We ran DFT (r2SCAN) on the (100) facet of D0a Cu3Al (8.3 Å thick layer) and found that its mean density of states in a window of roughly ±0.2 eV centred on EF is 0.353 states/eV per atom.
When a zirconium substitutional on titanium (site 3 of 3) in VTi3Si4 (Pmmm, orthorhombic) (1-in-12 replacement) is calculated with DFT (PBEsol), the substitution energy E_sub is 0.26 eV.
We ran DFT (PBEsol) on a neutral aluminum-site vacancy (next to 10 Al and 2 Ti) in TiAl3 (Cmmm, orthorhombic) (36 atoms per supercell) and found that its mean density of states in a window of roughly ±0.4 eV centred on EF is 0.553 states/eV per atom.
We ran DFT (PBE) on Sn3Ge6SeS5Te3 (P31m) and found that its cell volume per atom is 25.4 Å³ per atom.
When a neutral Ge vacancy (next to 1 Ge and 3 Sn) in SnGe3 (P63mc) (32-atom cell) is calculated with DFT (PBEsol), the mean density of states in a window of roughly ±0.4 eV centred on EF is 0.222 states/eV per atom.
We ran PET-MAD-S 1.6 (machine-learned potential) on a neutral indium-site vacancy (site 2 of 4) in ordered In0.8Ga0.2As (Cm, monoclinic) (30-atom cell, μi = μi(pure element)) and found that its ΔEf is 3.91 eV.
We ran DFT (PBEsol) on the (11-20) surface of MgCuZnO3 (P3m1) (4.8 Å film) and found that its calculated band gap Eg is 0.00 eV.
When the (010) facet of InGaS3 (Cm, monoclinic) (7.6 Å thick layer) is calculated with DFT (PBE), the surface energy γ is 0.14 J/m2.
When the (100) facet of ε-Au3In (4.7 Å thick layer) is calculated with PET-OMat-S (machine-learned potential), the surface energy γ is 0.53 J/m2.
When the (11-20) facet of PbSi2Ge3 (P3m1, trigonal) (6.2 Å thick layer) is calculated with DFT (PBE), the nearest-neighbor distance averaged over all atoms is 2.475 Å, the distance between the top and bottom atomic planes of the slab is 5.229 Å and the minimum distance between any two atoms is 2.360 Å.
When the (11-20) facet of W2CO (P3m1, trigonal) (7.3 Å thick layer) is calculated with DFT (r2SCAN), the ionization potential is 4.51 eV.
When the (100) facet of TiSiO4 (Cmmm, orthorhombic) (15.7 Å thick layer) is calculated with DFT (PBE), the surface energy γ is 0.61 J/m2.
We ran DFT (PBEsol) on B2 ScCu (Pm-3m) and found that its mean density of states in a window of roughly ±0.4 eV centred on EF is 0.812 states/eV per atom.
When ZrNbO4 (P-4m2, tetragonal) is calculated with DFT (r2SCAN) (remark: doubtful), the mean density of states in a window of roughly ±0.4 eV centred on EF is 0.502 states/eV per atom.
We ran PET-MAD-S 1.6 (machine-learned potential) on a neutral germanium-site vacancy (site 6 of 6) in ordered Si0.5Ge0.5 (P1, triclinic) (36-atom cell, Si-rich growth conditions) and found that its ΔEf is 3.33 eV.
We ran DFT (PBEsol) on Pb5SSe2Te2 (R3m, rhombohedral) (remark: doubtful) and found that its harmonic average of the effective mass of holes over crystal directions is 0.106 m_e.
When a neutral Hf vacancy in Co2HfSi2 (I4/mmm) (under -1.5% of biaxial strain in the (001) plane (on the ordered crystal's own axes), 25-atom cell, from the pure elements) is calculated with SevenNet-0 (machine-learned potential), the ΔEf is 3.53 eV.
When a neutral yttrium-site vacancy in YLuF6 (P2/m, monoclinic) (32 atoms per supercell) is calculated with DFT (PBE), the total spin magnetic moment of the cell is 2.969 μ_B and the largest local spin magnetic moment μ_spin is 0.604 μ_B.
We ran DFT (PBE) on a slab cut parallel to the (0001) plane of Co (thickness of about 10 Å, with substitution of the outermost Co by Pd) and found that its mean density of states in a window of roughly ±0.2 eV centred on EF is 1.070 states/eV per atom, its DOS spin polarization near EF is -66.19 % and its largest local spin magnetic moment μ_spin is 1.753 μ_B.
When ordered Sn0.5Ge0.5Se (Cmc21, orthorhombic) is calculated with HSE06@PBE, the calculated band gap Eg is 0.51 eV.
We ran PBE+D3(BJ) on an indium substitutional on zirconium in ZrWS4 (P-6m2, hexagonal) (1-in-4 replacement) and found that its mean density of states in a window of roughly ±0.4 eV centred on EF is 0.178 states/eV per atom.
We ran DFT (r2SCAN) on a nitrogen substitutional on oxygen (site 5 of 5) in NbVO5 (Cc, monoclinic) (10% N substitution) and found that its calculated energy of the lowest unoccupied state relative to the highest occupied state is 0.618 eV.
We ran DFT (PBEsol) on the (110) facet of CsTlClI (P4mm, tetragonal) (14.1 Å thick layer) and found that its CBM depth below vacuum is 1.91 eV.
We ran DFT (PBEsol) on Mg6S5Se (P3m1, trigonal) and found that its cell parameter a is 4.033 Å and its c is 19.68 Å.